Calculated properties

| Formula | Symmetry | Theory | Remark | Result |
|---|---|---|---|---|
| brownmillerite Sr2ScGaO5 | - | DFT-HSE06 | - | calculated least direct gap 4.51 eV; calculated band gap with spin-orbit coupling 4.51 eV |
| H2 Rb3 Sb1 | P-1 | r2SCAN+rVV10 | - | calculated least direct gap 1.85 eV; calculated band gap with spin-orbit coupling 1.71 eV |
| Li2 P1 Se4 Tl1 | I-42m | DFT-HSE06 | - | calculated least direct gap 2.28 eV; calculated band gap with spin-orbit coupling 2.04 eV; calculated least direct gap with spin-orbit coupling 2.19 eV |
| F7 In2 Tl1 | Cmmm | DFT-HSE06 | - | calculated least direct gap 5.48 eV; calculated band gap with spin-orbit coupling 5.11 eV; calculated least direct gap with spin-orbit coupling 5.41 eV |
| LiBrF6 | C2/m | DFT-HSE06 | - | calculated least direct gap 4.86 eV; calculated band gap with spin-orbit coupling 4.68 eV |
| Au1 F6 Sb1 | P-1 | DFT-r2SCAN | - | calculated least direct gap 2.02 eV; calculated band gap with spin-orbit coupling 1.60 eV |
| alpha-Tl4CrI6 | - | DFT-HSE06 | - | calculated least direct gap 2.04 eV; calculated band gap with spin-orbit coupling 1.95 eV |
| F6 Zn1 Zr1 | Fm-3m | DFT-HSE06 | - | calculated least direct gap 8.69 eV; calculated band gap with spin-orbit coupling 8.65 eV |
| Co1 I1 O6 Rh1 | P-31c | DFT-HSE06 | - | calculated least direct gap 2.89 eV; calculated band gap with spin-orbit coupling 2.52 eV |
| Ba4 O8 Sb1 Tb1 | Cmmm | DFT-r2SCAN | 4f levels left out | calculated least direct gap 3.75 eV; calculated band gap with spin-orbit coupling 3.55 eV; calculated least direct gap with spin-orbit coupling 3.73 eV |
| Cs1 Li2 P1 | Pmmn | r2SCAN+rVV10 | - | calculated least direct gap 1.33 eV |
| As1 Ba1 Fe2 P1 | I4mm | DFT-HSE06 | - | calculated least direct gap 0.45 eV |
| Cl8 Ge2 In1 Tl1 | P-1 | r2SCAN+rVV10 | - | calculated least direct gap 3.35 eV; calculated band gap with spin-orbit coupling 3.24 eV |
| Bi1 Mn1 Sn2 Te5 | P2_1 | DFT-HSE06 | - | calculated least direct gap 0.42 eV |
| Ca2 Cu1 O6 Ru1 | P2_1/c | r2SCAN+U | - | calculated least direct gap 0.33 eV |
| KMgP3O9 | R3 | DFT-r2SCAN | - | calculated least direct gap 6.43 eV |